Simulation summary

One impact of a neutral 50 eV Ar atom on bare Si(100), with buckled dimers (p(2×2)) (incident at 30° from the normal, on a line that passes 0.69 Å from Si at the top and 1.27 Å from Si 1.4 Å below the top, slab at 0 K, at the moment of the greatest force on the projectile) was studied in PBEsol on r2SCAN geometries (remark: not checked against measurements; one trajectory, not a mean), where its potential energy V (zero for the slab at rest with the projectile far away) equals 16.41 eV.

Within rev-vdW-DF2, dissociation of adsorbed SiH3Cl into SiH3* and Cl* on Si-terminated WSi2(112) (tetragonal phase) bearing 4.8 CH3 per nm² (1.24 nm² cell) (remark: this method missed its lab check on clean surfaces' barriers; the barrier may be too high, as the path starts above the reactants' lowest state; the surface itself rearranges; the layer rearranges into a higher form than its reference, and a lower one may exist; DFT didn't follow the whole path) is found to have an activation barrier relative to the adsorbed reactant of 1.56 eV, a reverse barrier height, E_b,rev, from products at infinite separation on the surface of 1.26 eV and a transition-state energy referenced to the vapour-phase reactant of 1.33 eV.

Within ωB97M-V//ωB97X-D3(BJ), the gas-phase protolysis Ta(CH3)3ClF + HF → Ta(CH3)3F2 + HCl (remark: this method missed its lab check on transition metals' reaction enthalpies) is found to have a 298 K reaction enthalpy of -36.6 kJ/mol, a ΔG_r at 1 bar and 100 °C of -35.6 kJ/mol, a ΔG_r at 1 bar and 200 °C of -35.3 kJ/mol, a ΔG_r at 1 bar and 300 °C of -34.9 kJ/mol and a ΔG_r at 1 bar and 400 °C of -34.6 kJ/mol.

Within DFT-r2SCAN, a freestanding 0.48-nm-thick (10-10)-oriented thin film of hexagonal Re (No. 194) (4 atomic layers, both faces Re-terminated and cut 0.80 Å above the next layer, 300 K, current along [1-210]) (remark: not checked against measurements) is found to have a ballistic conductance divided by width (G_b/W) of 9.06 G₀/nm, a conductance per unit cross-section in the ballistic limit of 1.47 ×10¹⁵ S/m², a ballistic conductance per area normalized to the bulk value of 1.32 and a σ/σ_bulk in the constant relaxation time approximation with τ = τ_bulk of 1.28.

The etch step (*Ge)GeBr3 + HCl(g) → *GeH + GeBr3Cl(g) (HCl breaking the last Ge-Ge back bond; once the site has reacted with 2 Br2) on Ge(100)-(2×1), with one Br on each dimer atom (1.28 nm² cell) was studied in HSE06-D3(BJ)//r2SCAN+rVV10 (remark: not checked against measurements; includes the strain of a crowded layer; may include the relief of strain in an etched pit; other bonds change too), where its relative energy of the separated products (separated reactants = 0) equals -1.79 eV, its reaction energy ΔE_r (free reactants to adsorbed products, desorption excluded) equals -2.19 eV and its E_des of the gaseous product equals 0.40 eV.

Within rev-vdW-DF2, the cleavage of adsorbed CH3OH to adsorbed CH3O plus adsorbed H on Mo(110) precovered to 1.1 PhMe per nm² (1.75 nm² cell) (remark: this method missed its lab check on clean surfaces' barriers) is found to have an activation barrier relative to the adsorbed reactant of 0.24 eV and a reverse barrier height, E_b,rev, from products at infinite separation on the surface of 1.85 eV.

A defect pair of substitutional titanium on the hafnium site and a native oxygen interstitial (Ti_Hf–O_i) in monoclinic HfO2 (No. 14) (charge +1, spin 1/2, about C1 symmetry, nucleus: Ti with 7 O at 1.88 to 2.28 Å, part of the defect, 2.96 Å from the atom with the most spin) was studied in DFT-HSE06 (remark: transition-metal guests' couplings missed their lab check), where its isotropic HFCC of titanium-47 equals 0.57 MHz and its ⁴⁷Ti anisotropic hyperfine coupling b (A∥ = a + 2b) equals 0.09 MHz.

polar orthorhombic (Pca21) HfO2 with Y on 6.25% of the cation sites and compensating vacancies on 1.56% of the O sites, with the dopants filling adjacent cation planes in turn, normal to the polar phase's c axis (stress-free, Hf30Y2O63 cell, lowest unconstrained path found for polarization reversal in 32 formula units) was studied in r2SCAN+rVV10, where its volume per cation at the transition state equals 33.48 Å^3 and its calculated energy band gap (at the transition state) equals 4.33 eV.

Within ωB97X-D3(BJ), the transition state of the gas-phase ligand exchange Pt(CH3)2(cod) + SiCl4 → Pt(CH3)(cod)Cl + SiCl3CH3 (singlet path; cod: 1,5-cyclooctadiene) is found to have an imaginary frequency ν‡ (absolute value) of 85 cm^-1 and a Hirshfeld fragment charge (first reactant) of 0.58 e.

A silver interstitial defect (Ag_i) in w-InN was studied in DD-RSH-CAM, where its closest silver–nitrogen distance, charge state +1 equals 2.28 angstrom.

Within HSE06-D3(BJ)//r2SCAN+rVV10, the etch step *ZrF2 + *O + HF(g) + H2O(g) → *ZrF2-F + *O-H + H2O(g) (HF splitting its H-F bond over ZrF2 and O, with H2O as the proton's relay) on fluorinated monoclinic ZrO2(001), with 7.5 bridging F per nm² (1.07 nm² cell) (remark: not checked against measurements; no saddle was found; the barrier from the intact adsorbed state is unknown) is found to have an effective barrier (largest energy rise from an earlier to a later state along the pathway, including desorption) of 0.63 eV.

P on C's site with added H near the interface of SiO2 on 4H-SiC(11-20) (2.1 Å into the 4H-SiC from interface 1) was studied in TASK (remark: one site in one model; one charge is only metastable; the same calculation in HSE06 missed its lab check), where its ε(0/-1) − E_VBM, 4H-SiC equals 3.84 eV and its ε(0/-2) − E_VBM, 4H-SiC equals 3.19 eV.

Within DFT-r2SCAN, Pb-doped 3C-SiC (F-43m) with 3.12% of the C sites substituted (1.5×10²¹ cm⁻³) (periodic array of neutral dopants, at the undoped r2SCAN lattice, site symmetry -43m) (remark: not checked against measurements) is found to have a mean NN distance d_NN of Pb of 2.299 angstrom, a displacement of the Pb atom from its ideal lattice site of 0.00 angstrom and an average bond length of the replaced host atom before doping of 1.887 angstrom.

[Fe(C5H11NO2S)(OH)(H2O)4]²⁺(aq) (octahedral, sextet, ligand bound by 1 carboxyl O, protonated at amine N; ligand, in any protonation state: L-methioninate) was studied in B3LYP-D4/C-PCM with no outer waters, where its maximum harmonic frequency ω_max equals 3812 cm^-1.

Within rev-vdW-DF2, a single Mg adatom on α-cristobalite SiO2(101) with 4.9 single silanols per nm² (unreacted with the surface) (remark: the same calculation in r2SCAN+rVV10 missed its lab check) is found to have an energy gain on adsorption of an isolated atom, E(slab) + E(free atom) − E(adatom/slab) of 0.16 eV.

Within rev-vdW-DF2//r2SCAN+rVV10, the ligand transfer O* + NbCl5 → O-NbCl4* + Cl*, which hands Cl to a top Al atom (originally bonded to 3 O) on bare a-Al2O3 slab (1.11 nm² cell) (remark: not checked against measurements; a halogen has also taken the site of a surface O; one patch of a glass that a learned potential made) is found to have a lowest reaction energy found among the sites, separated reactants to product of -2.71 eV.

Al(Me-amd) adsorbed on Al/Cu-terminated θ-CuAl2(101) (Me-amd: N,N'-dimethylacetamidinate) was studied in rev-vdW-DF2 (remark: this method missed its lab check), where its formation energy w.r.t. Al(s) + CH4(g) + NH3(g) + H2(g) equals 2.70 eV.

Within rev-vdW-DF2, an ordered monolayer of the carboxylic acid C12H24O3 (R-COOH → RCOO* + ½ H2, R = 11-hydroxyundecyl) on clean Co(0001) (5.44 molecules per nm², 2 per cell) is found to have a count of tail torsion angles in the gauche state of 0 per cell, an average number of bonds formed with the substrate of 2.5 per molecule and an average length of the bonds between the molecule's oxygen and surface cobalt of 2.04 angstrom.

Within rev-vdW-DF2, splitting of Hf(NH3)I2* into HfI2* + NH3* on the mixed hafnium/nitrogen-terminated HfN(100) surface is found to have a d(Hf–N) at the transition state for the bond being cleaved of 2.74 angstrom, a magnitude of the imaginary frequency at the transition state in the rigid-slab approximation of 146 cm^-1, a net QTAIM charge on the adsorbate in the transition state of -0.19 e and a ΔZPE‡ (forward) of -0.04 eV.

Within r2SCAN + one-dimensional multiphonon theory with HSE06 coupling, substitutional ruthenium on the cadmium site (Ru_Cd) in zincblende CdTe (net spin 3 μB at charge +1 and 4 μB at charge 0, in a metastable form at charge +1) (remark: a lower electronic state was found; from an extrapolated curve; near or past the s-wave limit, so it only shows fast capture; such values missed their lab check badly, and real capture can be far faster) is found to have a direct MPE hole capture cross section at 300 K (initial charge 0) of 8.3e-14 cm².

Within PBEsol on HSE06 geometries, S on P's site next to a vacancy of Ga in zinc-blende GaP (F-43m) (charge 0, spin 1, about C3v symmetry, nucleus: Ga with 4 P at 2.36 to 2.37 Å, 4.63 Å from the atom with the most spin, mean of 3 alike) (remark: the isotropic part lacks core polarization) is found to have a gallium-69 contact hyperfine constant of -4.57 MHz and a ⁶⁹Ga anisotropic hyperfine parameter b (A∥ = a + 2b) of -0.12 MHz.

An O atom (bonded to 2 In and 2 Zn; 3.00 Å from the defect) at interstitial H (charge -1; as H on metal; nearest metals Zn at 1.7 Å, Zn at 1.8 Å, Zn at 2.9 Å, Zn at 2.9 Å and In at 3.1 Å) in amorphous oxide with a metal composition of In:Ga:Zn = 5:1:6 was studied in DFT-r2SCAN (remark: such values missed their lab check; a learned potential made the glass; usually not the lowest form at this charge; the sign means little, as η is near 1), where its oxygen-17 quadrupolar coupling C_Q equals 2.71 MHz and its quadrupole asymmetry parameter η equals 0.98.

a ferroelectric Pca2_1 Hf0.5Zr0.5O2(001) film sandwiched between W(110) electrodes under short-circuit conditions (8 cation planes thick, ordered alloy, bcc W strained to fit the film, single domain, polarization counted from cubic fluorite, with Ge in place of all the outermost cations at its top interface, at the bottom electrode) was studied in RPBE on r2SCAN+rVV10 geometries (remark: the same calculation in r2SCAN+rVV10 missed its lab check; an interface reacted; includes any change in the interface's bonding), where its Φ_n(P away from electrode) − Φ_n(P toward electrode) equals -0.54 eV.

Ta on Ge's site in Ge4SeS3 (P-1) (an ordered alloy, on the 2i site with 3 S neighbours at a mean 2.44 Å) was studied in DD-RSH-CAM, where its closest tantalum–sulfur distance, charge state 0 equals 2.49 angstrom, its magnitude of the Ta displacement from its lattice site for defect charge 0 equals 0.79 angstrom, its closest tantalum–sulfur distance, charge state -1 equals 2.46 angstrom, its magnitude of the Ta displacement from its lattice site for defect charge -1 equals 0.81 angstrom, its closest tantalum–sulfur distance, charge state -2 equals 2.45 angstrom and its magnitude of the Ta displacement from its lattice site for defect charge -2 equals 0.84 angstrom.